L10 PdZn by DFT-r2SCAN => net magnetic moment μ 0.00 μB per atom
GdBiFe2O6 (Pmn21) by DFT-HSE06 (remark: the magnetic order is undecided) => net magnetic moment μ 0.00 μB per atom